According to DD-RSH-CAM, an interstitial palladium atom in ZnTe (remark: a lower state may be missing; spin-orbit coupling matters here, and is left out; less sure for a partly filled d or f shell; this method missed its lab check) has a (+/0) CTL above the VBM of 0.44 eV and a (+/0) CTL below the CBM of 2.37 eV. According to r2SCAN+rVV10 on rescaled PBEsol geometries, the solute element Si at the (111)-oriented free surface of Rh (space group Fm-3m) (unreconstructed, with the B step (close-packed, with a triangular microfacet), on the vicinal (332) surface with terraces 12.3 Å wide, one Si per 8.0 Å of step) (remark: this method missed its lab check; run without spin, though the metal is nearly magnetic) has an E_terrace − E_step (total energies at the most stable site of each kind, positive if the step is preferred) of 0.42 eV, a change in step formation energy per unit length when Si moves from a terrace site to a step site of -53 meV/Å, a base-10 logarithm of the occupation of the most favourable step site relative to the most favourable terrace site (dilute Boltzmann approximation, 25 °C) of 7.2, a base-10 logarithm of the occupation of the most favourable step site relative to the most favourable terrace site (dilute Boltzmann approximation, 200 °C) of 4.5 and a base-10 logarithm of the occupation of the most favourable step site relative to the most favourable terrace site (dilute Boltzmann approximation, 400 °C) of 3.2. At the PBEsol ΔSCF on HSE06 geometries level, an O atom (bonded to 2 Al at 1.75 to 1.84 Å and 2 Zn at 2.01 to 2.12 Å; 0.1 Å into the amorphous Al2O3 from the interface) in a stack of amorphous Al2O3/amorphous InGaZn4O7 heterostructure (remark: atoms' shifts narrowly missed their lab check; one small model of the interface) shows a ΔBE(O 1s) vs. the amorphous Al2O3 interior mean of -0.10 eV, a ΔE_B(O 1s, initial state) relative to the amorphous Al2O3 interior mean of 0.34 eV and an electronic relaxation contribution to the O 1s BE shift from the average over interior oxygen atoms of the amorphous Al2O3 of -0.44 eV. According to PBE0-D3(BJ)//ωB97X-D3(BJ), the pre-reactive complex in the gas-phase reaction of HfCl4 with CH3CH(CH3)OH forming Hf(CH3CH(CH3)O)Cl3 and HCl (singlet) (remark: not checked against measurements) has a relative enthalpy at 298 K (vs. separated reactants) of -86.1 kJ mol⁻¹.